Relaxed structures from a DFT study of interstitial H near the interface of HfO2/SiO2 on Si(001)

They can include metastable forms and reference structures, such as a clean host or a free molecule. Learned potentials proposed many of the starting structures, and made any amorphous part.

A periodic cell (H9Hf66O260Si244, charge -1), relaxed in HSE06:
579
Lattice="10.8885 10.8885 0 -10.8885 10.8885 0 1.0762 -0.3654 37.9438" pbc="T T T"
O -2.563 8.1 0.214
Si -1.422 9.255 0.248
O -8.026 13.613 0.165
O 2.864 13.613 0.178
O -2.564 18.99 0.239
Si -6.845 14.732 0.287
Si 4.038 14.739 0.296
Si -1.42 20.141 0.28
Si 1.606 1.721 0.415
Si 2.01 7.047 0.37
Si -6.771 9.392 0.431
Si 4.116 9.38 0.425
Si 1.611 12.606 0.431
Si 2.021 17.939 0.373
Si -3.683 6.962 0.493
Si -3.38 12.655 0.541
Si -3.68 17.846 0.514
Si -1.704 3.568 0.623
Si 7.512 12.679 0.59
Si -1.709 14.445 0.607
Si 0.25 8.146 1.537
Si 0.254 19.025 1.549
Si -8.052 10.941 1.624
Si 2.844 10.934 1.624
Si -5.203 13.653 1.644
Si 3.034 5.456 1.712
Si -5.245 8.188 1.746
Si -2.399 10.895 1.703
Si 8.49 10.898 1.722
Si 5.679 13.669 1.667
Si 3.032 16.348 1.722
Si -2.573 5.381 1.802
Si 5.641 8.187 1.752
Si -2.567 16.256 1.804
Si 0.11 2.754 1.852
Si 0.105 13.644 1.851
Si -1.094 6.793 2.988
Si -9.354 9.529 2.996
Si 1.534 9.529 2.99
Si -3.846 9.568 3.04
Si 7.038 9.566 3.048
Si -6.607 12.265 2.974
Si 4.28 12.264 2.979
Si -1.093 17.671 2.994
Si 1.568 4.154 3.06
Si -6.541 6.8 3.125
Si 4.344 6.795 3.123
Si 1.561 15.044 3.062
Si -1.096 1.289 3.191
Si -3.958 4.107 3.159
Si -1.103 12.174 3.182
Si -3.958 14.98 3.15
Si -2.533 2.707 4.431
Si 0.22 5.487 4.429
Si -7.97 8.19 4.382
Si -2.475 8.164 4.361
Si 2.915 8.188 4.377
Si -5.25 10.913 4.376
Si 5.636 10.913 4.38
Si -7.951 13.627 4.37
Si -2.534 13.589 4.429
Si 2.931 13.626 4.368
Si 0.219 16.372 4.437
Si -2.476 19.046 4.363
Si -5.24 5.468 4.532
Si -10.624 10.832 4.491
Si 0.262 10.834 4.482
Si -5.239 16.347 4.524
Si 4.288 9.542 5.75
Si -1.15 4.093 5.761
Si 4.258 4.081 5.794
Si -3.825 6.837 5.793
Si 1.572 6.846 5.768
Si -6.596 9.544 5.751
Si -1.145 9.498 5.782
Si -3.901 12.25 5.771
Si -9.275 12.259 5.776
Si 1.608 12.259 5.774
Si 6.986 12.252 5.771
Si -1.152 14.975 5.763
Si 4.253 14.969 5.79
Si -3.827 17.718 5.791
Si 1.573 17.731 5.771
Si -1.148 20.381 5.785
Si 0.219 2.73 7.116
Si -2.491 5.451 7.15
Si 2.917 5.477 7.12
Si -5.22 8.193 7.125
Si 5.665 8.19 7.121
Si -7.93 10.907 7.148
Si -2.516 10.888 7.1
Si 2.954 10.907 7.145
Si 8.366 10.884 7.099
Si -5.244 13.619 7.129
Si 0.218 13.615 7.119
Si 5.637 13.618 7.123
Si 2.915 16.36 7.124
Si 0.213 8.162 7.151
Si -2.491 16.335 7.152
Si 0.211 19.044 7.154
Si -1.17 1.364 8.455
Si -3.891 4.085 8.475
Si 1.565 4.122 8.469
Si -6.59 6.812 8.475
Si -1.14 6.813 8.517
Si 4.299 6.814 8.477
Si -9.313 9.529 8.481
Si -3.851 9.55 8.483
Si 1.574 9.535 8.484
Si 7.027 9.547 8.485
Si -6.568 12.27 8.51
Si -1.167 12.254 8.464
Si 4.315 12.269 8.507
Si -3.883 14.973 8.486
Si 1.564 15.003 8.475
Si -1.141 17.694 8.524
Si 2.958 2.795 9.813
Si -5.238 5.449 9.844
Si 5.654 5.452 9.846
Si -7.931 8.184 9.841
Si 2.956 8.189 9.842
Si -5.181 10.916 9.848
Si 0.174 10.874 9.817
Si 11.059 10.869 9.804
Si -2.531 13.603 9.845
Si 8.343 13.599 9.828
Si 2.956 13.673 9.822
Si 0.214 5.45 9.862
Si -2.514 8.183 9.86
Si 8.366 8.179 9.86
Si 5.693 10.914 9.851
Si 0.216 16.33 9.87
Si 1.563 1.388 11.035
Si 1.566 12.273 11.063
Si -1.212 4.097 11.157
Si 4.319 4.114 11.25
Si -3.895 6.823 11.194
Si 1.587 6.831 11.195
Si 6.99 6.823 11.207
Si -6.518 9.536 11.171
Si -1.178 9.544 11.249
Si 4.356 9.541 11.186
Si 9.705 9.542 11.239
Si -1.194 14.98 11.188
Si 1.59 17.711 11.199
Si -3.855 12.252 11.27
Si 7.024 12.251 11.264
Si 4.318 14.996 11.252
Si 0.158 2.661 12.378
Si -7.903 10.992 12.351
Si 2.969 10.979 12.394
Si 0.184 13.551 12.427
Si -2.548 5.473 12.548
Si 0.22 19.067 12.549
Si 2.967 5.529 12.579
Si -5.195 8.184 12.611
Si 0.224 8.181 12.562
Si 5.682 8.188 12.62
Si -5.208 13.628 12.634
Si 5.679 13.624 12.64
Si -2.541 16.366 12.562
Si 2.971 16.408 12.588
Si -2.552 10.856 12.681
Si 8.326 10.853 12.671
Si 1.51 4.052 13.64
Si -9.205 9.621 13.671
Si 1.668 9.609 13.736
Si 1.54 14.944 13.704
Si -1.161 6.827 13.907
Si -6.612 12.216 13.898
Si -1.098 12.215 13.913
Si 4.28 12.215 13.916
Si 9.777 12.229 13.88
Si -1.153 17.724 13.923
Si -3.872 4.135 13.998
Si -6.619 6.918 14.023
Si 4.247 6.934 14.033
Si -3.871 15.018 13.998
Si -3.88 9.487 14.131
Si 7.007 9.487 14.136
Si 2.6 2.541 15.002
Si 0.046 5.185 15.026
Si 0.564 0.198 15.075
Si -7.605 8.781 15.145
Si 2.628 13.42 15.067
Si 0.045 16.08 15.055
Si -2.166 2.977 15.161
Si 3.282 8.793 15.215
Si -5.795 10.411 15.195
Si 5.103 10.415 15.214
Si 0.564 11.08 15.156
Si -2.164 13.861 15.167
Si -5.022 5.768 15.31
Si 5.856 5.774 15.28
Si -2.641 7.859 15.454
Si 8.242 7.861 15.468
O 1.558 1.405 15.552
O -1.044 4.089 15.624
O 1.564 12.294 15.572
O -1.053 14.982 15.636
O 7.063 6.772 15.728
O -3.819 6.776 15.752
H 0.844 5.804 16.104
H 0.817 16.703 16.15
O 3 3.438 16.296
O 3.045 14.201 16.423
O 0.276 21.098 16.43
O -2.716 13.089 16.493
O 8.156 13.111 16.49
O 0.338 10.279 16.567
H -5.527 10.83 16.599
H 5.387 10.841 16.614
O 2.475 19.524 16.59
O 5.13 5.408 16.686
O 2.514 8.695 16.69
O 5.156 16.265 16.716
O -1.964 8.13 16.93
O -2.017 18.996 16.972
Si 1.259 20.237 17.411
Si 1.311 9.405 17.55
Si 2.568 3.447 17.854
O -4.421 14.433 17.869
O 6.454 14.396 17.946
O 1.065 4.052 18.044
O -0.837 5.966 17.96
Si -3.028 13.616 17.993
Si 7.873 13.62 18.003
Si 2.57 14.293 17.97
O -0.889 16.829 17.999
Si 5.316 4.651 18.09
O 1.056 14.916 18.055
Si 5.319 15.531 18.141
O 0.347 19.128 18.133
Si -1.086 7.549 18.184
O 0.352 8.287 18.212
Si -1.101 18.42 18.199
O -8.252 12.812 18.344
O -1.666 3.534 18.436
O -8.982 10.3 18.529
O -1.672 14.388 18.463
O 3.819 4.215 18.566
Si -0.392 4.547 18.622
O 2.615 12.831 18.623
O 3.817 15.121 18.622
Si -0.4 15.411 18.641
O 1.992 10.297 18.711
O -3.416 12.408 18.959
O 7.579 12.383 18.968
O -4.939 5.578 19.298
O 5.936 5.577 19.259
Si -8.847 11.695 19.319
O -1.858 7.774 19.613
Si 2.044 11.674 19.584
O -1.772 18.728 19.666
O 0.571 1.365 19.766
O 0.512 12.112 19.924
O -4.271 10.133 19.993
O 6.748 10.094 19.967
O -0.197 4.76 20.196
O -0.18 15.639 20.206
Si 7.617 11.447 20.274
Si -3.415 11.486 20.277
O -1.836 11.178 20.534
O 9.216 11.163 20.507
O -7.915 11.499 20.605
Si -4.519 5.211 20.828
Si -4.523 16.102 20.783
O 2.899 11.532 20.933
Si -0.389 1.088 21.018
O -3.085 4.525 21.069
Si -0.542 11.926 21.109
O -3.077 15.472 21.073
Si -1.669 8.003 21.219
Hf -4.897 8.794 21.291
Hf 5.997 8.84 21.276
Si -1.665 18.938 21.277
O -5.626 15.063 21.396
O 5.234 15.108 21.446
O -4.503 6.682 21.522
O 6.346 6.69 21.465
O -6.773 8.265 21.54
O 3.254 5.797 21.647
O -0.494 8.956 21.581
O 7.12 12.108 21.641
O -3.933 12.196 21.627
O 3.206 16.729 21.691
Hf -1.204 4.505 21.815
Hf -1.184 15.358 21.825
O -0.604 19.959 21.798
O -0.801 2.429 21.901
O 4.154 8.268 21.889
O -0.872 13.329 21.914
O 2.787 3.203 21.991
O -3.002 8.558 22.033
O 7.826 8.561 22.031
Si 3.855 4.379 22.127
O -1.562 6.587 22.063
O 1.573 7.75 22.136
O -1.529 17.506 22.075
O 1.573 18.726 22.14
O 0.498 0.395 22.205
O 2.844 14.115 22.245
Si 3.862 15.356 22.232
Si 3.055 18.216 22.305
Si 3.022 7.216 22.364
O 0.087 11.178 22.397
O 5.4 10.299 22.542
Hf -7.989 12.013 22.496
O -5.243 10.07 22.762
Hf 3.168 11.994 22.867
O 0.357 4.836 23.143
Hf 0.708 9.262 23.134
O 0.375 15.692 23.124
Hf 0.782 20.241 23.152
O 2.601 9.997 23.333
O -8.158 10.091 23.293
Hf -3.337 17.545 23.292
Hf -3.322 6.732 23.359
Hf -4.332 11.763 23.518
Hf 6.54 11.778 23.524
O -6.264 12.506 23.455
O 4.923 12.887 23.552
O 1.567 12.736 23.736
O 1.588 1.951 23.756
O 3.844 4.521 23.8
O -4.451 5.111 23.772
O -4.456 15.918 23.795
O -2.061 4.91 23.933
O 3.81 15.632 23.87
O -2.049 15.809 23.887
Hf -0.44 1.661 23.964
O 3.344 7.18 24.024
O 5.859 7.616 24.015
Hf -0.46 12.448 24.02
O -2.461 12.873 24.039
O 8.392 12.94 23.985
O 3.403 18.313 23.983
Hf 4.457 9.197 24.092
Hf 1.822 3.924 24.193
O -4.972 7.692 24.168
Hf 1.859 14.751 24.193
Hf -6.444 9.387 24.358
O 0.571 7.848 24.64
Hf -0.453 17.019 24.595
Hf -0.49 6.061 24.735
O 10.722 10.723 24.692
O -2.161 18.392 24.692
O 0.581 18.86 24.68
O -2.132 7.468 24.829
O 6.205 10.146 24.845
O -0.284 10.611 24.788
Hf 7.468 14.553 24.948
Hf 5.009 5.919 24.985
Hf -3.414 14.576 24.996
Hf 5.039 16.887 25.006
O 3.713 11.338 25.127
O -4.703 10.335 25.209
O -4.517 12.898 25.192
O 0.085 3.117 25.282
O 0.141 13.986 25.301
O 1.386 16.479 25.323
O 1.365 5.525 25.442
O -7.189 11.127 25.413
O 6.556 12.557 25.553
Hf -6.483 13.067 25.616
O 5.577 14.948 25.832
O 2.656 3.114 25.909
O 2.732 13.929 25.906
Hf 2.131 7.336 26.018
O 3.674 8.778 25.965
Hf 4.597 13.12 26.031
O -5.339 15.03 26.018
Hf 2.1 18.275 26.012
O -7.152 8.751 26.202
O -4.125 6.127 26.299
O 6.718 6.362 26.256
O 8.663 9.808 26.406
O 3.732 6.076 26.516
O -1.071 16.953 26.475
O 3.698 17.005 26.548
O -1.057 5.947 26.617
Hf 8.332 7.663 26.705
O -2.361 9.751 26.747
Hf 6.839 10.641 26.699
O -2.876 3.627 26.847
Hf -2.577 7.491 26.842
Hf -0.432 10.424 26.822
Hf 10.59 10.448 26.776
O 1.23 9.111 26.883
Hf 3.011 10.445 26.882
O 1.456 11.66 26.906
O -2.928 14.651 26.909
O 1.554 0.781 27.007
O -0.889 1.459 27.018
O -0.968 12.352 27.049
O 1.365 20.042 27.004
Hf -4.24 10.398 27.139
Hf 0.979 2.701 27.189
Hf -7.743 10.437 27.241
Hf 0.984 13.597 27.167
O 4.808 11.459 27.4
O -6.177 12.194 27.406
O -4.318 8.438 27.589
O 6.593 8.84 27.587
Hf 6.501 15.595 27.811
Hf -4.337 15.963 27.834
O 1.452 17.584 27.929
O -0.936 18.928 27.945
O 5.086 13.961 27.996
O 1.911 6.893 28.067
O -0.928 7.865 28.083
O -0.49 3.87 28.232
O 7.369 11.885 28.213
O -0.475 14.813 28.169
O -3.679 12.015 28.275
O 2.323 14.68 28.332
O 2.29 3.77 28.376
Hf 8.891 13.329 28.36
Hf -2.01 13.418 28.358
O -2.757 17.106 28.446
Hf 3.394 5.51 28.524
O -2.854 5.999 28.525
Hf 3.16 16.563 28.51
O 4.918 3.946 28.55
Hf -0.785 16.803 28.565
O -5.995 9.994 28.699
Hf -0.923 5.801 28.773
O 5.226 6.511 28.813
O 2.79 9.665 28.853
O -0.275 10.311 28.9
O 10.513 10.381 28.868
O 5.211 16.849 28.85
Hf 0.829 8.486 28.978
H 3.483 18.489 29.012
Hf 0.695 19.466 29.045
Hf -5.275 13.092 29.098
Hf -5.382 7.968 29.249
O -8.532 9.938 29.212
Hf 5.682 12.518 29.261
O 0.938 1.884 29.422
Hf 5.808 8.382 29.417
O 0.938 12.773 29.376
O 7.272 14.262 29.392
O -3.569 14.43 29.391
O 5.422 10.456 29.793
O 3.734 12.344 29.896
O -6.982 12.377 29.945
O 0.205 6.91 30.14
O 0.093 17.841 30.127
Hf 2.386 2.944 30.246
O -1.62 12.759 30.237
Hf 2.395 13.848 30.205
O -3.738 8.144 30.297
O 9.252 12.756 30.285
O 2.923 5.108 30.411
O 7.389 8.172 30.44
O 2.863 15.991 30.389
Hf 3.528 10.32 30.538
Hf -7.239 10.399 30.52
Hf -0.005 11.39 30.575
Hf 10.868 11.385 30.61
O -1.351 4.629 30.781
O -1.321 15.467 30.801
O 4.393 8.46 30.908
O 0.969 9.353 30.882
O -6.279 8.685 30.99
O 0.58 20.247 30.98
O -5.021 13.474 31.236
O 5.85 13.362 31.251
Hf 7.912 14.122 31.38
Hf -2.943 14.172 31.39
O 1.998 0.865 31.576
O 1.957 11.72 31.625
O 1.074 3.706 31.667
O 1.106 14.523 31.693
Si -3.254 8.42 31.799
Si -0.306 4.489 31.992
O -1.753 7.926 32.02
Si 7.708 8.397 32.001
Si -0.266 15.323 31.99
O 3.501 3.369 32.112
O -3.813 4.923 32.087
Hf 0.236 7.861 32.105
O 3.547 14.288 32.059
O -3.79 15.847 32.12
O -3.461 9.988 32.172
O 2.428 18.119 32.219
Hf 0.201 18.698 32.18
O 2.387 7.212 32.285
O 7.545 9.963 32.326
O -1.026 10.977 32.257
O -1.769 18.647 32.329
O 9.921 11.131 32.375
Hf 2.509 5.196 32.468
Si -6.035 13.494 32.512
Si 4.845 13.481 32.53
Hf 2.543 16.08 32.458
O 0.327 5.817 32.639
O -3.072 12.611 32.602
O 0.397 16.65 32.622
O -7.722 9.848 32.675
O 3.224 9.841 32.729
O 7.785 12.621 32.663
O -4.345 7.606 32.776
O 6.473 7.62 32.821
Si -2.513 11.13 32.862
O -6.592 11.991 32.862
O 4.251 12.024 32.941
O 4.747 16.87 32.928
O 4.733 5.944 32.969
Hf -6.823 7.979 32.955
Hf 4.058 7.95 32.962
Si 8.43 11.181 32.961
Si -8.123 11.381 32.98
Si 2.753 11.363 33.017
O -1.087 3.576 33.113
Si -4.489 5.96 33.088
Si 6.378 5.954 33.128
O -1.066 14.441 33.126
O 0.245 8.699 33.913
O -5.438 14.187 33.863
O 5.432 14.205 33.871
O 0.287 19.575 33.963
O 1.944 0.81 34.296
O 1.923 11.667 34.333
O 2.435 5.208 34.435
O 2.477 16.119 34.426
O -3.704 5.827 34.515
O -2.696 10.922 34.487
O -3.711 16.735 34.548
O 8.239 10.964 34.577
Si -0.891 3.429 34.763
O 3.422 7.626 34.833
Si -0.89 14.292 34.77
O 3.433 18.542 34.823
O 0.633 2.881 35.125
O 0.636 13.762 35.145
O -1.262 4.896 35.321
O -1.641 7.444 35.255
O -2.067 13.328 35.27
O 8.812 13.384 35.3
O -1.284 15.751 35.334
O -1.612 18.311 35.307
O 3.501 2.528 35.353
Si 2.443 6.467 35.439
Si -0.15 8.127 35.351
O 3.488 13.418 35.37
Si -5.765 13.67 35.384
Si 5.11 13.687 35.393
Si 2.476 17.366 35.442
Si -0.126 19.001 35.395
Si 1.971 1.952 35.453
Si -2.415 6.044 35.484
Si -3.079 12.085 35.538
O -4.684 12.445 35.535
Si 1.966 12.824 35.473
Si -2.411 16.921 35.51
Si 7.809 12.138 35.59
O 6.202 12.474 35.556
O 0.937 6.997 35.73
O 0.966 17.87 35.763
O -0.104 9.209 36.599
O -5.441 14.671 36.633
O 5.43 14.69 36.644
O -0.083 20.089 36.634
O 1.89 1.237 36.908
O 2.858 5.903 36.911
O 1.89 12.114 36.929
O 2.907 16.796 36.907
O -3.039 5.992 36.985
O -2.736 11.623 37.045
O -3.035 16.868 37.01
O 8.14 11.674 37.093
H -0.149 3.629 37.239
H -5.049 9.598 37.165
H 5.84 9.586 37.16
H -0.14 14.527 37.236
O -6.785 7.902 37.912
O 4.105 7.887 37.904
